{"compound": "triclinic Al11NO15", "space_group": "P1", "system": "point defect N_i", "method": "r²SCAN with HSE06 band edges", "remark": "further charges may be stable", "number of unpaired electrons (q = +3)": 0.00, "number of unpaired electrons (q = +2)": 1, "number of unpaired electrons (q = +1)": 2, "number of unpaired electrons (q = 0)": 1, "number of unpaired electrons (q = -1)": 0.00, "number of unpaired electrons (q = -3)": 0.00}
{"compound": "ZrAuIn", "space_group": "F-43m", "system": "interstitial H", "method": "r²SCAN with HSE06 band edges", "ε(1+/0) − Ev [eV]": 0.67, "Ec − ε(1+/0) [eV]": 0.01}
{"compound": "(11-2)-oriented monoclinic CaLiMgN3Si surface", "space_group": "C2/m", "system": "terminated by Li over MgSiN, from the bulk band edges", "method": "r2SCAN", "ionisation energy [eV]": 3.37}
{"compound": "ZnCdTe (90% Zn)", "space_group": "P63mc", "system": "random substitutional alloy", "method": "HSE06", "calculated electronic band gap Eg with SOC included [eV]": 1.97, "calculated Eg bowing factor [eV]": 0.38}
{"compound": "Zn2SnSiP4", "space_group": "I-4", "system": "Zn on Sn's site, in the growth that favours it most", "method": "r²SCAN with HSE06 band edges", "remark": "further charges may be stable", "ΔEf(q = 0) with the Fermi energy at the VBM [eV]": 1.80, "ΔEf(q = -1) with the Fermi energy at the VBM [eV]": 1.96, "ΔEf(q = -2) with the Fermi energy at the VBM [eV]": 2.48}
{"compound": "(110)-oriented C15 Co2Sc surface", "system": "terminated by half a layer of Co over ScCo", "method": "r2SCAN", "electron work function [eV]": 3.74}
{"compound": "(10-11)-oriented trigonal CaMg2Sb2 surface", "space_group": "P-3m1", "system": "terminated by Mg over Sb, from the bulk band edges", "method": "HSE06", "ionisation energy [eV]": 3.92}
{"compound": "Ca3SnS4", "space_group": "P4/mmm", "system": "(001) surface, ending in half a plane of SnS over CaS, from the bulk band edges", "method": "HSE06", "ionisation energy [eV]": 4.31}
{"compound": "(010)-oriented orthorhombic AuMg2Sr surface", "space_group": "Cmcm", "system": "terminated by Sr over 2 Mg", "method": "r2SCAN", "Δz of surface Sr (positive away from the slab center) [Å]": -0.06}
{"compound": "(100)-oriented orthorhombic Mg2PtY surface", "space_group": "Cmcm", "system": "terminated by Mg2PtY over Mg2PtY", "method": "r2SCAN", "Δz of surface Y (positive away from the slab center) [Å]": -0.18, "Δz of surface Pt (positive away from the slab center) [Å]": -0.22, "Δz of surface Mg (positive away from the slab center) [Å]": 0.04}
{"compound": "(110)-oriented cubic BFH4NO4P surface", "space_group": "P213", "system": "terminated by 2 H (out of 3 H) over half a layer of N2O2, H, H (out of 3 H) and H, from the bulk band edges", "method": "HSE06", "ionisation energy [eV]": 8.43}
{"compound": "Mg0.125Zn0.875SiN2", "space_group": "Pna21", "system": "random substitutional alloy", "method": "HSE06", "calculated energy gap [eV]": 4.91}